Simulation summary

formula; space group; method; remark; result
Hg3 S2 Se1; R3m, #160; PBEsol; -; "single-crystal elastic constant C44 12.70 GPa; polycrystalline Poisson's ratio ν (Hill average) 0.378; polycrystalline longitudinal sound velocity 3.139 km s⁻¹; transverse elastic wave velocity in the polycrystal 1.389 km s⁻¹; Debye temperature (elastic) 156.6 K"
C2 La1 N1 Sc2; P-3m1, #164; MACE-MPA-0 (machine-learned potential); -; "single-crystal elastic constant C44 66.52 GPa; polycrystalline Poisson's ratio ν (Hill average) 0.286; polycrystalline longitudinal sound velocity 6.615 km s⁻¹; transverse elastic wave velocity in the polycrystal 3.623 km s⁻¹; Debye temperature (elastic) 495.1 K"
S1 Sn4 Te3; R-3m, #166; PET-OMAD-S (machine-learned potential); -; "single-crystal elastic constant C44 44.51 GPa; polycrystalline Poisson's ratio ν (Hill average) 0.291; polycrystalline longitudinal sound velocity 3.495 km s⁻¹; transverse elastic wave velocity in the polycrystal 1.899 km s⁻¹; Debye temperature (elastic) 205.4 K"
Mn7 Pd1; Im-3m, #229; HSE06; -; "single-crystal elastic constant C44 75.30 GPa; largest atomic spin magnetic moment 4.331 Bohr magnetons; polycrystalline Poisson's ratio ν (Hill average) 0.254; polycrystalline longitudinal sound velocity 4.612 km s⁻¹; transverse elastic wave velocity in the polycrystal 2.648 km s⁻¹; Debye temperature (elastic) 340.5 K"
H1 I1 O1 Sr1; P63mc, #186; MACE-MPA-0 (machine-learned potential); -; "single-crystal elastic constant C44 4.85 GPa; polycrystalline Poisson's ratio ν (Hill average) 0.362; polycrystalline longitudinal sound velocity 3.383 km s⁻¹; transverse elastic wave velocity in the polycrystal 1.574 km s⁻¹; Debye temperature (elastic) 184.5 K"
Cd2 Hg1 S4 Zn1; R3m, #160; PET-OMat-S (machine-learned potential); -; "single-crystal elastic constant C44 16.77 GPa; polycrystalline Poisson's ratio ν (Hill average) 0.343; polycrystalline longitudinal sound velocity 3.924 km s⁻¹; transverse elastic wave velocity in the polycrystal 1.919 km s⁻¹; Debye temperature (elastic) 220.1 K"
As1 C2 Ti3; P63/mmc, #194; PET-OMat-S (machine-learned potential); -; "single-crystal elastic constant C44 136.4 GPa; polycrystalline Poisson's ratio ν (Hill average) 0.252; polycrystalline longitudinal sound velocity 7.844 km s⁻¹; transverse elastic wave velocity in the polycrystal 4.520 km s⁻¹; Debye temperature (elastic) 647.5 K"
Si2 Sn1; I-4m2, #119; PET-OMAD-S (machine-learned potential); -; "single-crystal elastic constant C44 42.13 GPa; polycrystalline Poisson's ratio ν (Hill average) 0.283; theoretical Vickers hardness (Hv, empirical model) 5.083 GPa; polycrystalline longitudinal sound velocity 5.290 km s⁻¹; transverse elastic wave velocity in the polycrystal 2.911 km s⁻¹; Debye temperature (elastic) 333.2 K"
MgZn4Se2Te3; R3m; PET-MAD-S 1.6+D3(BJ) (machine-learned potential); -; "single-crystal elastic constant C44 20.08 GPa; polycrystalline Poisson's ratio ν (Hill average) 0.303; polycrystalline longitudinal sound velocity 3.980 km s⁻¹; transverse elastic wave velocity in the polycrystal 2.117 km s⁻¹; Debye temperature (elastic) 236.3 K"
Ga1 Sc3 Zn2; P-3m1, #164; PET-OMat-S (machine-learned potential); -; "single-crystal elastic constant C44 35.01 GPa; polycrystalline Poisson's ratio ν (Hill average) 0.274; polycrystalline longitudinal sound velocity 5.131 km s⁻¹; transverse elastic wave velocity in the polycrystal 2.864 km s⁻¹; Debye temperature (elastic) 356.6 K"
C1 Ge2 Hf3 Pt3; I-4m2, #119; PBEsol; -; "single-crystal elastic constant C44 28.70 GPa; polycrystalline Poisson's ratio ν (Hill average) 0.412; polycrystalline longitudinal sound velocity 3.982 km s⁻¹; transverse elastic wave velocity in the polycrystal 1.542 km s⁻¹; Debye temperature (elastic) 198.3 K"
Ge2 S3 Se1 Sn2; R3m, #160; PET-OMAD-S (machine-learned potential); -; "single-crystal elastic constant C44 35.81 GPa; polycrystalline Poisson's ratio ν (Hill average) 0.284; polycrystalline longitudinal sound velocity 3.742 km s⁻¹; transverse elastic wave velocity in the polycrystal 2.054 km s⁻¹; Debye temperature (elastic) 242.9 K"
Co2 Fe1 Sn4; I4/mmm, #139; MACE-MPA-0 (machine-learned potential); -; "single-crystal elastic constant C44 19.59 GPa; polycrystalline Poisson's ratio ν (Hill average) 0.351; polycrystalline longitudinal sound velocity 3.538 km s⁻¹; transverse elastic wave velocity in the polycrystal 1.697 km s⁻¹; Debye temperature (elastic) 218.1 K"
LiRuBr6; R-3; SevenNet-l3i5 (machine-learned potential); not the ground state; "single-crystal elastic constant C44 4.28 GPa; polycrystalline Poisson's ratio ν (Hill average) 0.332; polycrystalline longitudinal sound velocity 2.012 km s⁻¹; transverse elastic wave velocity in the polycrystal 1.010 km s⁻¹; Debye temperature (elastic) 110.5 K"
Cd1 Hg2 S4 Zn1; P3m1, #156; PET-OMAD-S (machine-learned potential); -; "single-crystal elastic constant C44 15.64 GPa; polycrystalline Poisson's ratio ν (Hill average) 0.367; polycrystalline longitudinal sound velocity 3.697 km s⁻¹; transverse elastic wave velocity in the polycrystal 1.693 km s⁻¹; Debye temperature (elastic) 198.1 K"
Ge1 Si1 Ta4; I422, #97; PET-OMat-S (machine-learned potential); -; "single-crystal elastic constant C44 114.3 GPa; polycrystalline Poisson's ratio ν (Hill average) 0.287; polycrystalline longitudinal sound velocity 5.016 km s⁻¹; transverse elastic wave velocity in the polycrystal 2.743 km s⁻¹; Debye temperature (elastic) 357.3 K"
Hf1 N3 Y2; P-3m1, #164; PET-OMat-S (machine-learned potential); -; "single-crystal elastic constant C44 141.6 GPa; polycrystalline Poisson's ratio ν (Hill average) 0.204; polycrystalline longitudinal sound velocity 6.712 km s⁻¹; transverse elastic wave velocity in the polycrystal 4.091 km s⁻¹; Debye temperature (elastic) 565.1 K"
Mo3 Ta1 Ti2; P3m1, #156; MACE-MPA-0 (machine-learned potential); -; "single-crystal elastic constant C44 79.58 GPa; polycrystalline Poisson's ratio ν (Hill average) 0.367; polycrystalline longitudinal sound velocity 5.341 km s⁻¹; transverse elastic wave velocity in the polycrystal 2.448 km s⁻¹; Debye temperature (elastic) 323.9 K"
Cd2Zn3SeTe4; R3m; Stillinger-Weber (force field); -; "single-crystal elastic constant C44 19.17 GPa; polycrystalline Poisson's ratio ν (Hill average) 0.310; polycrystalline longitudinal sound velocity 3.714 km s⁻¹; transverse elastic wave velocity in the polycrystal 1.950 km s⁻¹; Debye temperature (elastic) 210.6 K"
YPtSn; P63mc; SevenNet-l3i5 (machine-learned potential); -; "single-crystal elastic constant C44 36.03 GPa; polycrystalline Poisson's ratio ν (Hill average) 0.345; polycrystalline longitudinal sound velocity 3.687 km s⁻¹; transverse elastic wave velocity in the polycrystal 1.796 km s⁻¹; Debye temperature (elastic) 212.6 K"
Ge1 P1 Pd2 Sr1; I4mm, #107; PET-OMAD-S (machine-learned potential); -; "single-crystal elastic constant C44 53.53 GPa; polycrystalline Poisson's ratio ν (Hill average) 0.298; polycrystalline longitudinal sound velocity 4.610 km s⁻¹; transverse elastic wave velocity in the polycrystal 2.473 km s⁻¹; Debye temperature (elastic) 312.5 K"
Cu1 In1 Ti2; P4/mmm, #123; PET-OMat-S (machine-learned potential); -; "single-crystal elastic constant C44 81.86 GPa; polycrystalline Poisson's ratio ν (Hill average) 0.341; polycrystalline longitudinal sound velocity 4.673 km s⁻¹; transverse elastic wave velocity in the polycrystal 2.297 km s⁻¹; Debye temperature (elastic) 299.9 K"
C6 Hf2 Mo3 V1; P3m1, #156; PET-OMAD-S (machine-learned potential); -; "single-crystal elastic constant C44 192.8 GPa; polycrystalline Poisson's ratio ν (Hill average) 0.274; polycrystalline longitudinal sound velocity 6.872 km s⁻¹; transverse elastic wave velocity in the polycrystal 3.836 km s⁻¹; Debye temperature (elastic) 579.7 K"
KBrF2; R-3m; PBEsol; -; single-crystal elastic constant C44 -1.32 GPa